First-principles data

Formula  System  Functional  Remark  Result
Al(CH3CH(CH2)CH3)2Cp adsorbed on Al-terminated Ni2Al3(10-11)  -  r2SCAN+rVV10//rev-vdW-DF2  the same calculation in rev-vdW-DF2 missed its lab check on binding energies; an adsorbate's ring lies on the surface, and has nearly left its metal  harmonic free energy of adsorption at 10 Pa (200 °C) -0.65 eV; harmonic free energy of adsorption at 10 Pa (300 °C) -0.33 eV; harmonic free energy of adsorption at 10 Pa (400 °C) -0.01 eV
CH3CHNCH3 on Co/Si-terminated CoSi2(110)  -  r2SCAN+rVV10//rev-vdW-DF2  the same calculation in rev-vdW-DF2 missed its lab check on binding energies  harmonic free energy of adsorption at 10 Pa (200 °C) -0.48 eV; harmonic free energy of adsorption at 10 Pa (300 °C) -0.21 eV; harmonic free energy of adsorption at 10 Pa (400 °C) 0.07 eV
SiBr2I2 on the Mo/Si-terminated (110) surface of tetragonal MoSi2  -  RPBE//rev-vdW-DF2  the same calculation in rev-vdW-DF2 missed its lab check on binding energies  harmonic free energy of adsorption at 10 Pa (200 °C) 0.05 eV; harmonic free energy of adsorption at 10 Pa (300 °C) 0.32 eV; harmonic free energy of adsorption at 10 Pa (400 °C) 0.59 eV
CH3I adsorbed on Si-terminated HfSi(210) (axes b < c < a)  -  optB88-vdW//rev-vdW-DF2  the same calculation in rev-vdW-DF2 missed its lab check on binding energies  harmonic free energy of adsorption at 10 Pa (200 °C) 0.11 eV; harmonic free energy of adsorption at 10 Pa (300 °C) 0.33 eV; harmonic free energy of adsorption at 10 Pa (400 °C) 0.55 eV
AlCpCl2 adsorbed on Al/Cu-terminated η2-CuAl(001) (axes b < c < a)  -  RPBE//rev-vdW-DF2  the same calculation in rev-vdW-DF2 missed its lab check on binding energies  harmonic free energy of adsorption at 10 Pa (200 °C) 0.36 eV; harmonic free energy of adsorption at 10 Pa (300 °C) 0.63 eV; harmonic free energy of adsorption at 10 Pa (400 °C) 0.90 eV
Al(iPrAMD)(CH3)2 adsorbate on (110)-oriented CoAl with a mixed Al–Co outermost layer  iPr-amd: N,N'-diisopropylacetamidinate  r2SCAN+rVV10//rev-vdW-DF2  the same calculation in rev-vdW-DF2 missed its lab check on binding energies; the slab's lower magnetic state isn't used  harmonic free energy of adsorption at 10 Pa (200 °C) 0.08 eV
adsorbed CH3OH on Al-terminated NiAl(100)  -  RPBE//rev-vdW-DF2  the same calculation in rev-vdW-DF2 missed its lab check on binding energies  harmonic free energy of adsorption at 10 Pa (200 °C) 0.67 eV; harmonic free energy of adsorption at 10 Pa (300 °C) 0.91 eV; harmonic free energy of adsorption at 10 Pa (400 °C) 1.14 eV
Hf(N(CH3)2)3Cp(ads) on hafnium/nitrogen-terminated HfN(100)  -  optB88-vdW//rev-vdW-DF2  the same calculation in rev-vdW-DF2 missed its lab check on binding energies; some starts fell apart, so it may be short-lived  harmonic free energy of adsorption at 10 Pa (200 °C) -0.78 eV; harmonic free energy of adsorption at 10 Pa (300 °C) -0.40 eV; harmonic free energy of adsorption at 10 Pa (400 °C) -0.03 eV